Simulation summary

According to r2SCAN on r2SCAN+rVV10 geometries, an S atom (in F3S, which has no bond to the surface; bonded to 3 F) of reacted SF6 (split into F3S (with no bond to the surface), 2 × F (on In) and F (on P)) on clean (110) surface of InP (adsorption density 0.68 nm⁻²) (remark: other products may be lower) has a Bader effective charge of sulfur in the ground state of 2.64 e.
According to DFT (PBEsol), V_W on the Si-terminated C11b WSi2(001) surface (ideal bulk truncation, energetically most favorable termination) (remark: the same calculation in r2SCAN missed its lab check on pure metals' adatoms; a lower path may exist; may not be converged with the cell's size; this ideal face wouldn't be stable in equilibrium) has an energy barrier to migration of 1.88 eV.
According to HSE06 on r2SCAN geometries, cobalt interstitial in amorphous Y2O3 (average of the lowest-energy sites of the cells) (remark: not checked against measurements; a learned potential made the glass; charge or spin leaves the guest in some cells) has an acceptor level (0/-1) above Ev of 4.33 eV.
According to HISS, a V_N–F pair near the Si3N4/GaN heterointerface on the polar faces (depth 3.4 Å in a-Si3N4 from interface 1 with the Ga face (0001) of GaN) (remark: one site in one model; not checked against measurements) has a reaction energy ΔE of passivation by atom exchange with F2 molecules, for a Fermi level in the middle of the GaN band gap (ΔE < 0 if exothermic) of -4.91 eV and a ΔE_pass for HF → 1/2 H2 passivation (exothermic < 0), EF at midgap of GaN of -1.87 eV.